Calculated properties

Compound  Space group  Method  Result
Ti8ON4  P-4m2  r2SCAN  nearest neighbours (Ti–N) 2.00 Å; nearest neighbours (Ti–O) 2.10 Å
Sr$_2$FePtO$_6$  P2$_1$/c  r2SCAN+U  nearest neighbours (Pt–O) 1.98 Å; nearest neighbours (Fe–O) 1.99 Å; nearest neighbours (Sr–O) 2.54 Å
NpGeI$_6$  C2/m  r2SCAN+rVV10  nearest neighbours (Np–I) 2.97 Å; nearest neighbours (Ge–I) 2.98 Å
copper metaborate CuB2O4  -  r2SCAN  nearest neighbours (B–O) 1.45 Å; nearest neighbours (Cu–O) 1.90 Å
PbBr3  C2/m  r2SCAN+rVV10  nearest neighbours (Br–Br) 2.44 Å; nearest neighbours (Pb–Br) 2.89 Å
NaCl-type SnAs  -  r2SCAN  nearest neighbours (Sn–As) 2.87 Å
Mg3TeO6  R-3  r2SCAN  nearest neighbours (Te–O) 1.92 Å; nearest neighbours (Mg–O) 2.02 Å
iridarsenite (IrAs2)  P21/c  r2SCAN  nearest neighbours (Ir–As) 2.43 Å; nearest neighbours (As–As) 2.46 Å